First-principles data

- Ir(111)-(2×2)-O (θ = 1/4, fcc sites), surface Ir atom (bonded to O and 9 Ir, and to Ru of the adsorbate; 1.1 Å below the adsorbate-free surface's top heavy atom; one of 3 alike) beside the adsorbed product of the step RuCp2 → Ru(C5H5)* + C5H5*, areal coverage of 0.98 per square nanometer: r2SCAN+rVV10 (remark: the product may have lower forms) d(Ir–O) 2.04 Å, shortest Ir–Ir bond length 2.64 Å, length of the longest iridium–iridium bond 2.82 Å, Ir–Ru bond length to the adsorbate 2.64 Å
- hydrogenated amorphous silicon carbon nitride (SiCN:H) with 39 at.% H (model composition Si36N22C28H54), reaction Si-CH3 + HCl → Si-Cl + CH4 of one molecule with one Si-CH3 bond, for one typical 1.87 Å bond joining the target Si (neighbors: 1 H, 3 C) to the leaving C (neighbors: 3 H, 1 Si, angles to this bond 105°, 113° and 114°): rev-vdW-DF2 on r2SCAN+rVV10 geometries (remark: the same calculation in r2SCAN+rVV10 missed its lab check on reaction energies; the glass is a bond-switching model) E_products − E_reactants (free molecule and empty glass as reactants, byproduct removed to the gas phase) -1.17 eV
- reaction P2* → 2 P* on Ru/Si-terminated CsCl-type RuSi(110): optB88-vdW//rev-vdW-DF2 (remark: not checked against measurements) reaction energy E_rxn, non-interacting separate adsorbates -0.02 eV
- the reaction Rh(CH2CHCHCH2)Cp(g) + 2 HCHO(g) → Rh(s) + 9/2 C2H2(g) + 2 CO(g) + 3 H2(g): ωB97M-V with measured sublimation enthalpies (remark: this method missed its lab check) ΔH_r at 298 K 8.07 eV
- amorphous In-Ga-Zn oxide (In:Ga:Zn = 4:2:3), O atom (bonded to 2 In and 1 Ga; 3.15 Å from the defect) at an O vacancy holding two H (charge +2; as one H on metal and a hydroxyl; the missing O was bonded to 2 In and 2 Ga; nearest metals Ga at 1.8 Å, Ga at 2.2 Å, In at 2.4 Å, In at 2.5 Å and Zn at 3.5 Å): r²SCAN (remark: not checked against measurements; a learned potential made the glass; without the cell's charged background, about 0.2 eV higher per unit of positive charge; with the core hole its sign may differ) O 1s binding energy shift in the initial-state approximation, relative to the O mean in the pristine film -0.12 eV, initial-state O 1s core-level shift (CLS) from the same atom's binding energy in the pristine structure 0.33 eV
- amorphous In-Ga-Zn oxide (In:Ga:Zn = 5:1:3), O atom (bonded to 2 In, 1 Ga and 1 Zn; 2.57 Å from the defect) at an O vacancy holding one H (charge -1; as H on metal; the missing O was bonded to 1 Ga and 2 Zn; nearest metals In at 1.6 Å, In at 1.8 Å, Zn at 1.9 Å, Zn at 3.5 Å and In at 3.6 Å): HSE06 on r2SCAN geometries (remark: such values missed their lab check; a learned potential made the glass; it may ionize in a larger cell; metals trap two of the electrons, and in HSE06 such forms are almost never as stable as charge +1) ¹⁷O quadrupolar coupling constant C_Q 2.35 MHz
- NbF5 + CH3CH(CH3)OH → Nb(CH3CH(CH3)O)F4 + HF (protonolysis, gas phase): r2SCAN-D4//ωB97X-D3(BJ) (remark: the same calculation in ωB97M-V missed its lab check on transition metals' reaction enthalpies) Δ_rH(298 K) 1.7 kJ/mol
- CH3CHOH/Mo(110): RPBE//rev-vdW-DF2 (remark: the same calculation in rev-vdW-DF2 missed its lab check) formation energy taking CH4(g), H2O(g) and H2(g) as reference states 2.14 eV
- C14 Os2Sc: GGA-PBEsol lattice constant a 5.1607 Å, cell length c 8.466 Å [measured: a = 5.179, c = 8.484 Å (C14)]
- amorphous Ga2O3, O atom (bonded to 3 Ga; 2.41 Å from the defect) at interstitial H (charge -1; as H on metal; nearest metals Ga at 1.6 Å, Ga at 1.9 Å, Ga at 2.8 Å, Ga at 2.9 Å and Ga at 2.9 Å): r²SCAN (remark: not checked against measurements; a learned potential made the glass; usually not the lowest form at this charge; without the cell's charged background, about 0.2 eV higher per unit of positive charge; with the core hole its sign may differ) O 1s binding energy shift in the initial-state approximation, relative to the O mean in the pristine film -0.27 eV, initial-state O 1s core-level shift (CLS) from the same atom's binding energy in the pristine structure 0.20 eV
- reaction SiH3(SH)(g) + e⁻ → SiH3(g) + SH⁻(g): PBE0-D3(BJ)//ωB97X-D3(BJ) (remark: not checked against measurements) thermochemical threshold at 0 K 1.45 eV
- O-vacancy defect near the interface between Si4O5N2 and Si(001), 1.3 Å deep in the a-Si4O5N2 layer measured from interface 2, bonded to 2 Si: HSE (remark: one site in one model) total spin magnetic moment (q = +1) 1 μB, shortest Si–Si internuclear distance across the vacancy with defect charge q = +1 3.63 Å, largest Hirshfeld-projected spin on any one atom, an Si atom, charge state +1 0.56 μB
- hydroxylated (101) face of α-cristobalite (SiO2) bearing 4.9 Q³ silanols per nm², etch step (*O)3Sn(OH) + HF(g) → (*O)3SnF + H2O(g) (HF replacing OH; Sn in place of the reacting Si atom), simulation box with 1.63 nm² in-plane area: HSE06-D3(BJ)//r2SCAN+rVV10 with a ωB97M-V cluster correction (remark: not checked against measurements; a lower adsorbed state, with the proton already passed, may exist) adsorption energy E_ads before reaction (negative = exothermic) -0.57 eV
- [VF7]²⁻(aq), heptacoordinate PBP geometry, S = 0: B3LYP-D4/C-PCM with no outer waters ZPVE 38.4 kJ/mol, harmonic V–ligand symmetric stretching frequency 588 cm⁻¹, CN(V) 7
- transition state for the gas-phase ligand-exchange reaction IrF6 + SiH2Cl2 → IrClF5 + SiH2ClF, quartet path, step 2 of 2: ωB97X-D3(BJ) Ir–F distance (bond broken in the reaction) 2.58 Å, bond order (Mayer) of the Ir–F bond broken on going from reactants to products 0.09, Si–Cl distance (bond broken in the reaction) 4.48 Å, bond order (Mayer) of the Si–Cl bond broken on going from reactants to products 0.00, Ir-Cl internuclear distance for the bond formed in going from reactants to products 2.97 Å, Mayer bond order of the Ir–Cl bond formed in the reaction 0.21
- PdMgCa (Pnma), r²SCAN meta-GGA geometry, axes labelled c, a, b from longest to shortest: r2SCAN+SOC + Boltzmann transport with a constant relaxation time (remark: the same calculation in r2SCAN missed its lab check on Hall coefficients for a constant mean free path) low-field ordinary Hall constant at 295 K for a field applied along the a direction (positive if hole-like) -1.96 ×10⁻¹⁰ m³/C, 295 K ordinary Hall coeff. (low field, B along b, − for electrons, + for holes) 0.536 ×10⁻¹⁰ m³/C, low-field ordinary Hall coefficient R_H at 295 K for B ∥ c -0.758 ×10⁻¹⁰ m³/C, ordinary Hall effect (OHE) coefficient averaged over orientations at 295 K (weak field, negative for electrons) -0.726 ×10⁻¹⁰ m³/C
- gaseous NEtMe2⁺, doublet, cation of: ethyldimethylamine: ωB97X-D3(BJ) Hirshfeld spin population on the CH2 group 0.06, N Hirshfeld spin population 0.65
- hydroxylated (-111) surface of monoclinic ZrO2, with 4.5 bridging OH groups per nm², bis(ethylcyclopentadienyl)ruthenium adsorbed on a full inhibitor layer of ethanol (bound by EtOH + OH* → C2H5O* + H2O; 4.5 per nm²), less one molecule per cell,, 1.33 nm² of surface per supercell: transition-state theory on r2SCAN+rVV10 (remark: not checked against measurements; with estimated vibrations) Arrhenius activation energy of molecular desorption at 250 °C 0.79 eV, log10 of the prefactor of molecular desorption in s⁻¹ at 250 °C 18.2, base-10 logarithm of the rate constant for desorption of the intact molecule in s⁻¹ at 150 °C 8.8, base-10 logarithm of the rate constant for desorption of the intact molecule in s⁻¹ at 250 °C 10.6, base-10 logarithm of the rate constant for desorption of the intact molecule in s⁻¹ at 350 °C 11.8
- amorphous SiOCN with 11% H (modelled as Si40O40N18C10H14), one Xe atom, at one cell's bottleneck, in a ring of 8 Si, 1 C, 2 N and 5 O atoms, centred 2.14 Å from the nearest atom of the undisturbed glass, closest contact Xe to H 2.49 Å: transition-state theory on r2SCAN+rVV10 (remark: not checked against measurements; the glass is a bond-switching model; uncertain by an order of magnitude or more; a real film may be far more permeable) log₁₀ gas permeability in mol·m/(m²·s·Pa), that cell, dilute limit, 200 °C -30.8, log₁₀ gas permeability in mol·m/(m²·s·Pa), that cell, dilute limit, 400 °C -25.9
- the gas-phase ion-pair formation e⁻ + SbH2(iPr) → SbH2⁻ + iPr⁺ + e⁻: B2GP-PLYP-D3(BJ)//ωB97X-D3(BJ) (remark: not checked against measurements) thermochemical threshold at 0 K 8.18 eV
- the gas-phase dissociative ionization e⁻ + MoH2F4 → MoH2F3⁺ (rearranged) + F + 2 e⁻: r2SCAN-D4//ωB97X-D3(BJ) (remark: not checked against measurements) thermochemical threshold at 0 K 12.79 eV
- decomposition of chemisorbed or physisorbed HN(CH3)2 to surface-bound N(CH3)2 and H on N/Ti-terminated TiN(100): harmonic transition-state theory on rev-vdW-DF2 (remark: this method missed its lab check on barriers) log₁₀ of the forward rate constant k_f (s⁻¹) at 200 °C 2.8, log₁₀ of the forward rate constant k_f (s⁻¹) at 300 °C 4.5, log₁₀ of the forward rate constant k_f (s⁻¹) at 400 °C 5.8, base-10 logarithm of the per-site reverse rate constant in s⁻¹ at 300 °C and unit coverages 8.0, log10 of the reactive sticking coefficient at 300 °C -4.0
- a-InGaZnO4 (cooling rate 3 K/ps), O atom (bonded to 3 In; 3.09 Å from the defect) at an O vacancy holding one H (charge +1; as H on metal; the missing O was bonded to 1 In and 2 Ga; nearest metals Ga at 1.5 Å, Ga at 2.0 Å, In at 2.5 Å, In at 3.2 Å and Ga at 3.6 Å): HSE06 on r2SCAN geometries (remark: such values missed their lab check; a learned potential made the glass; includes a lasting rearrangement of the glass) ¹⁷O quadrupolar coupling constant C_Q 4.48 MHz
- Ni2Al3 (P-3m1), interstitial N: RPBE (remark: not checked against measurements) formation energy relative to the most stable N site in the extreme Ni-rich limit, where a native defect has zero formation energy 0.00 eV, formation energy relative to the most stable N site in the extreme Al-rich limit, where a native defect has zero formation energy 0.83 eV, defect formation energy relative to the lowest-energy N site, with chemical potentials halfway between their extremes 0.38 eV